We ran DFT (PBEsol) on In3Ga2AlP6 (C2) and found that its ΔH_f is -0.32 eV per atom.
We ran DFT (PBE) on Zr2CSe (No. 166) (remark: doubtful: it includes the strain energy of another functional's geometry) and found that its ΔH_f is -1.18 eV per atom.
We ran DFT (PBEsol) on InAlSe3 (No. 9) and found that its ΔH_f is -0.65 eV per atom.
When InAl2BP4 (No. 156) is calculated with PET-MAD-S 1.6+D3(BJ) (machine-learned potential), the ΔH_f is -0.29 eV per atom.
We ran DFT (PBEsol) on TaNbO5 (Pmn21) and found that its ΔH_f is -2.79 eV per atom.
We ran DFT (PBE) on Si7C (No. 215) and found that its ΔH_f is 0.18 eV per atom.
We ran DFT (PBE) on TaNbP2 (No. 8) and found that its ΔH_f is -0.99 eV per atom.
We ran DFT (PBEsol) on Ta2AsP (Amm2) and found that its ΔH_f is -0.72 eV per atom.